Simulation summary

## YAuGeTe3 (Cmcm, no. 63)
DFT-HSE06 results
calculated monolayer energy gap: 0.31 eV

## PbO (Aem2, no. 39)
DFT-HSE06 results
calculated monolayer energy gap: 3.48 eV

## W2O2(PO4)(P2O7) (P-1), (001) surface, ending in O over O and WO2
r2SCAN+U results
local moment on the tungsten atoms nearest the surface: 0.32 μ_B

## Mg2CdO3 (Cc), (010) surface, ending in MgCdO over O, from the bulk band edges
DFT-r2SCAN results
ionization energy: 5.92 eV

## Ni2AlO4 (Fd-3m, no. 227)
r2SCAN+U results
magnetization: 0.52 T
spin polarisation at the Fermi level: 100 %

## chalcopyrite GaAlAs2 (I-42d), As on Al's site, in the growth that favours it most
r2SCAN with HSE06 band edges results
remark: further charges may be stable
midgap formation energy: 1.46 eV

## Y2TiVO6 (P21/c), (001) surface, ending in half a plane of Y2O2 over 2 O, TiV, 2 O, Y2O2 and 2 O
r2SCAN+U results
surface energy γ: 2.20 J/m2

## LiAlSi2O6 (C2/c), Ni on Li's site
r2SCAN with HSE06 band edges results
remark: further charges may be stable
PL FWHM (300 K, hole capture, initial charge 0): 0.75 eV

## zircon-type TbPO4, Tb vacancy
r2SCAN with HSE06 band edges results
zero-phonon line energy E_ZPL for capture of an electron by the defect with charge -2: 5.31 eV
lattice relaxation energy for electron capture by the -2 charge state: 1.34 eV
⟨ħω⟩ (e⁻ capture, initial q = -2): 79 meV
lower-bound Huang-Rhys factor for capture of an electron by the defect with charge -2: 17.0
classical barrier height E_b for radiationless electron capture at defect charge -2: 2.93 eV
PL peak position for radiative electron capture by the -2 charge state: 3.97 eV

## tetragonal Cu2S, As dopant on a S site, in the growth limit that most favours this defect
r2SCAN with HSE06 band edges results
remark: further charges may be stable
formation energy in the -1 charge state with the Fermi level at the valence band maximum: 1.67 eV

## Nd(IO3)3 (P21/c, no. 14), Mg dopant on a Nd site
DD-RSH-CAM results
remark: further charges may be stable; 4f levels left out
(+2/-1) CTL above the VBM: 1.95 eV
(+2/-1) CTL below the CBM: 4.36 eV

## 2H-CuAlO2, C dopant on an O site
DFT-HSE06 results
(+1/0) CTL above the VBM: 0.33 eV
(+1/0) CTL below the CBM: 3.16 eV
(0/-1) CTL above the VBM: 1.71 eV
(0/-1) CTL below the CBM: 1.79 eV
(-1/-2) CTL above the VBM: 2.49 eV
(-1/-2) CTL below the CBM: 1.00 eV